| crystal | case | method | remark | result |
|---|---|---|---|---|
| gas-phase reaction [AlMeCl2]2 → 2 AlMeCl2 | - | r2SCAN-D4//PBE0-D3(BJ) | - | reaction enthalpy for dissociation at 298 K 129.4 kJ mol⁻¹ |
| a-InGaZnO4 | O atom (of a hydroxyl; neighbours Zn at 1.91 Å (which has 4 O), Ga at 2.13 Å (5 O), In at 2.31 Å (6 O); H at 0.979 Å; 0.98 Å from the defect) at interstitial H (charge +1; as a hydroxyl; nearest metals Zn at 2.2 Å, In at 2.5 Å, In at 2.6 Å, Ga at 2.6 Å and In at 2.7 Å), 1 eV broadening, energy scale calibrated to ZnO's measured peak | r2SCAN with a full core hole | such values missed their lab check; a learned potential made the glass | oxygen K-edge XAS onset (0.25 Mb cross-section threshold) 533.86 eV; O K-edge absorption centroid position in the 528–548 eV window 539.32 eV; O K-edge NEXAFS peak energy (sole peak) 536.5 eV |
| H-covered Si(001)-2×1 | band of the antisymmetric B-H stretch of BH2 bonded to two Ge (one mode per cell) at the reacting site after the step BH3(g) + H* → BH2* + H2(g) (at a surface Ge atom next to Ge), 2.4 nm² cell | PBEsol | not checked against measurements; the product may have lower forms; rough, from few k-points | sum of the two in-plane components of the infrared intensity per cell 41 km/mol |
| the reaction CCN* → CN* + C* on Al/Rh-terminated RhAl(110) | - | r2SCAN+rVV10//rev-vdW-DF2 | not checked against measurements | reaction energy with each species adsorbed separately 0.17 eV |